Computed values

- amorphous gallium zinc oxide (1:2 Ga:Zn) with one O replaced by N, O site originally coordinated by Ga (1.92 Å) and three Zn (1.96, 1.99 and 2.09 Å): r2SCAN (remark: a learned potential made the glass; not checked against measurements, and a related check on crystals missed; a single hole may be bound too weakly; one site in one model) (+1/0) thermodynamic transition level below the conduction band edge 1.25 eV, (0/−1) thermodynamic transition level below the conduction band edge 1.05 eV, (+1/0) thermodynamic transition level above the valence band edge 0.09 eV, (0/−1) thermodynamic transition level above the valence band edge 0.29 eV